Calculated properties

DFT-HSE06 run on c-In2O3, vanadium-on-In substitution, charge +1, spin 1/2, on the In site with 6 O at a mean 2.19 Å, about C2 symmetry, nucleus: V with 6 O at 1.88 to 2.19 Å, part of the defect and with the most spin (remark: not checked against measurements) finished: eQV_zz/h (⁵¹V) = -5.30 MHz, quadrupolar asymmetry parameter η_Q = 0.72
r²SCAN on HSE06 geometries run on sapphire (Al2O3), vanadium-on-Al substitution, charge 0, spin 1, about C3 symmetry, nucleus: V with 6 O at 1.94 to 2.03 Å, part of the defect and with the most spin (remark: not checked against measurements) finished: eQV_zz/h (⁵¹V) = -8.58 MHz